{"formula": "I4/mmm Bi2O2Te(103) on P-4m2 InGaP2(100) [zincblende (110)]", "xc": "r²SCAN+rVV10 with HSE06 band edges", "VBO (film − the substrate) [eV]": 0.36}
{"formula": "amorphous Hf0.7B0.3O1.85 on GaN", "xc": "r²SCAN with hybrid band edges", "remark": "a learned potential made the glass; this method failed a lab check: barrier for electrons", "ΔE_c (insulator relative to the semiconductor) [eV]": 2.533}
{"formula": "Ia-3 Lu2O3(110) on P-43m Cu3TaSe4(110)", "xc": "r²SCAN+rVV10", "work of separation (WoS) [J/m2]": 0.92, "shortest interfacial contact distance [Å]": 1.85, "interface dipole Δ [eV]": -1.07}
{"formula": "Mo (110) coating on rock salt-type KCl (001)", "xc": "r²SCAN+rVV10 with HSE06 band edges", "n-type Schottky barrier height [eV]": 2.23}